DyRu2P2 in I4/mmm by PBEsol → formation energy -1.1 eV/atom
CrPb2 in #180 by PBEsol (remark: not the ground state) → formation energy 0.6 eV/atom
Hg2Zn4S5Se in #160, -1% biaxial strain in the (0001) plane by r²SCAN → computed smallest direct gap 0.889 eV
Pb4C3Ge in #121 by PET-MAD-S 1.6 (machine-learned potential) → volume 22 Å³/atom